DFT results

Task: estimate the PBEsol result for HgInPSe (R3m) (remark: without LO-TO splitting).
Answer: highest-frequency Γ mode without LO–TO splitting 300 cm-1

Task: estimate the PET-OMat-S (machine-learned potential) result for intermetallic Zr4CoRh5Sn4 (Pm) (remark: without LO-TO splitting).
Answer: highest-frequency Γ mode without LO–TO splitting 218 cm-1

Q: What does r²SCAN give for CaBrCl (Cmmm) (remark: without LO-TO splitting)?
A: The highest-frequency Γ mode without LO–TO splitting is 236 cm-1.

Q: What does rVV10 give for C8H7BrO2Ru (P-1) (remark: without LO-TO splitting)?
A: The highest-frequency Γ mode without LO–TO splitting is 3184 cm-1.

Task: estimate the MEAM (force field) result for intermetallic MnNi7 (Im-3m) (remark: without LO-TO splitting).
Answer: highest-frequency Γ mode without LO–TO splitting 329 cm-1

Task: estimate the rVV10 result for C3S8 (P-1) (at 1.5 GPa) (remark: without LO-TO splitting).
Answer: highest-frequency Γ mode without LO–TO splitting 1398 cm-1

Q: What does PET-MAD-S 1.6 (machine-learned potential) give for NaYPo2 (R-3m) (remark: without LO-TO splitting)?
A: The highest-frequency Γ mode without LO–TO splitting is 170 cm-1.

Q: What does PET-OMAD-S (machine-learned potential) give for Cu2HgPbS3Se (Cm) (remark: without LO-TO splitting)?
A: The highest-frequency Γ mode without LO–TO splitting is 280 cm-1.

Task: estimate the PBEsol result for NiSi2 (Fm-3m) (-1.5% biaxial strain in the (001) plane) (remark: without LO-TO splitting).
Answer: highest-frequency Γ mode without LO–TO splitting 348 cm-1

Q: What does MACE-MPA-0+D3(BJ) (machine-learned potential) give for LiReO4 (I41cd) (remark: without LO-TO splitting)?
A: The highest-frequency Γ mode without LO–TO splitting is 996 cm-1.

Experimentally, SnO2 (rutile, P42/mnm) has a highest zone-centre phonon of 782 cm⁻¹ (single crystal, B2g).
Q: What does r²SCAN+D3(BJ) give for SnO2 (tin oxide) (P-3m1) (remark: without LO-TO splitting)?
A: The highest-frequency Γ mode without LO–TO splitting is 519 cm-1.

Q: What does MACE-MPA-0 (machine-learned potential) give for SrCo3B (strontium cobalt boride) (Imma) (remark: without LO-TO splitting)?
A: The highest-frequency Γ mode without LO–TO splitting is 562 cm-1.

Task: estimate the PET-OMat-S (machine-learned potential) result for intermetallic PdAu5Zn4 (Cmmm) (remark: without LO-TO splitting).
Answer: highest-frequency Γ mode without LO–TO splitting 168 cm-1

Task: estimate the N12 result for Ba2AuP (barium gold phosphide) (R3m) (remark: without LO-TO splitting).
Answer: highest-frequency Γ mode without LO–TO splitting 205 cm-1

Q: What does PET-OMAD-S (machine-learned potential) give for Hf2ZnC (hafnium zinc carbide) (Cmcm) (remark: without LO-TO splitting)?
A: The highest-frequency Γ mode without LO–TO splitting is 596 cm-1.

Q: What does SevenNet-l3i5 (machine-learned potential) give for La2ZrSn2 (Immm) (remark: without LO-TO splitting)?
A: The highest-frequency Γ mode without LO–TO splitting is 145 cm-1.

Q: What does PET-OMAD-S (machine-learned potential) give for Cu3In2 (Cmce) (remark: without LO-TO splitting)?
A: The highest-frequency Γ mode without LO–TO splitting is 287 cm-1.

Task: estimate the PET-OMat-S (machine-learned potential) result for Co3Pb2Al (I4/mmm) (remark: without LO-TO splitting).
Answer: highest-frequency Γ mode without LO–TO splitting 265 cm-1

Task: estimate the SevenNet-l3i5 (machine-learned potential) result for intermetallic YIrAl (P-62m) (remark: without LO-TO splitting).
Answer: highest-frequency Γ mode without LO–TO splitting 294 cm-1

Task: estimate the PBEsol result for La3Mn2N3P2 (I4/mmm) (remark: without LO-TO splitting).
Answer: highest-frequency Γ mode without LO–TO splitting 755 cm-1

Q: What does PET-OMAD-S (machine-learned potential) give for GaAl4N2P3 (I-4m2) (remark: without LO-TO splitting)?
A: The highest-frequency Γ mode without LO–TO splitting is 579 cm-1.

Task: estimate the PET-OMat-S (machine-learned potential) result for intermetallic HfTiMoPd (P4mm) (remark: without LO-TO splitting).
Answer: highest-frequency Γ mode without LO–TO splitting 262 cm-1

Task: estimate the WC result for AgAl2AsSe2 (I-4m2) (remark: without LO-TO splitting).
Answer: highest-frequency Γ mode without LO–TO splitting 399 cm-1

Q: What does PET-MAD-S 1.6 (machine-learned potential) give for Ca2Rh3Zn (R-3m) (remark: without LO-TO splitting)?
A: The highest-frequency Γ mode without LO–TO splitting is 258 cm-1.